Simulation summary

Within DFT-r2SCAN, the point defect Hf_Ca in Sn4Cu3MgCa2 (space group C222) (1 in 6) is found to have a density of states within about 0.4 eV of the Fermi level of 0.310 states/eV per atom.